Computed values

Y3O (space group P6322, hexagonal) / SevenNet-l3i5 (machine-learned potential) / formation energy -1.5 eV/atom